DFT results

r2SCAN gives the (0001) facet of LiScTe$_2$ (R-3m) a surface energy of 0.27 J m-2.